Calculated properties

formula & symmetry & case & theory & remark & result \\
\hline
β-silicon nitride & - & Al–vacancy defect pair (Al$_{Si}$–v$_{N}$), charge 0, on the N site with 3 Si at 1.73 Å, atom: Al with 3 N at 1.81 Å, part of the defect & HSE06 ΔSCF on r2SCAN geometries & such values missed their lab check, which had only other elements & Al 2p core-level shift with respect to Al_Si in the -1 charge state 1.36 eV \\
glassy InGaZnO$_4$ & - & In atom (bonded to 6 O; 3.57 Å from the defect) at interstitial H (charge +1; as a hydroxyl; nearest metals Zn at 2.4 Å, Ga at 2.5 Å, In at 2.8 Å, In at 2.9 Å and Zn at 2.9 Å) & HSE06 on r2SCAN geometries & such values missed their lab check, which had only other elements; a learned potential made the glass; includes a lasting rearrangement of the glass & indium-115 quadrupolar coupling C_Q 120 MHz \\
amorphous HfF4 & - & reaction Hf* + 4 F* + HI(g) → Hf vacancy + HfF3I(g) + HF(g) at a top Hf atom (originally bonded to 6 F), 1.39 nm² cell & r2SCAN+rVV10 & this method missed its lab check on which materials etch; one site of one small amorphous model & overall reaction energy per atom removed 3.31 eV \\
gaseous BiPh⁺ & - & cation of: phenylbismuth & ωB97M-V//ωB97X-D3(BJ) & - & 2S+1 (ground state) 2 \\
the reaction CH2CHCCH2* + O* → CH2CHCCH* + OH* on Mo(110) & - & - & r2SCAN+rVV10//rev-vdW-DF2 & the same calculation in rev-vdW-DF2 missed its lab check; a lower path, on which other bonds change too, may exist & E$_a$ relative to separately adsorbed reactants 1.60 eV \\
diamond cubic Si & Fd-3m & interstitial vanadium (V, which isn't a vacancy), charge 0, spin 5/2, about Td symmetry, nucleus: Si with 4 Si at 2.31 to 2.35 Å, 4.8 Å from the atom with the most spin, mean of 4 alike & HSE06 & the ground state is unsure & spin-up minus spin-down electron count in the atom's Voronoi cell 0.018 electrons; s-orbital spin population in the atom's PAW sphere 0.001 electrons; net p-electron spin within the atom's projector augmented-wave sphere -0.006 electrons; integrated d spin density inside the atomic PAW sphere 0.005 electrons \\
hydroxylated monoclinic HfO2(-111), with 2.3 terminal OH and 2.3 bridging OH per nm² & - & surface Hf atom (bonded to 6 O, and to N of the adsorbate; 1.7 Å below the adsorbate-free surface's top heavy atom) beside the adsorbed product of the step O-Hf(NEtMe)3* + H2O → O-Hf(NEtMe)2(OH)* + HNEtMe (earlier: Hf(NEtMe)4 binds at O-H and loses NEtMe as HNEtMe), coverage 0.76 per nm² & HSE06 ΔSCF on r2SCAN+rVV10 geometries & its lab check passed, but had no case like this; its calibration, in a metal, may not carry over; the product may have lower forms; less sure for a transition metal in a compound & Hf 4f7/2 BE (vs. E$_{vac}$ of the adsorbate-free surface, one-point calibration to experiment) 21.40 eV \\
subsurface F interstitial at the Si-terminated C54 TiSi$_2$(111) surface & - & axes a < b < c, 1.5 F atoms/nm², most stable site up to 2.15 Å deep & RPBE on rescaled rev-vdW-DF2 geometries & the same calculation in rev-vdW-DF2 missed its lab check on pure metals; the clean surface is partly reconstructed & solution energy E$_{sol}$ of F relative to HF(g) − ½ H$_2$(g) (E$_{sol}$ < 0 exothermic) 2.36 eV; E$_{rel}$ with respect to F_ads 3.39 eV \\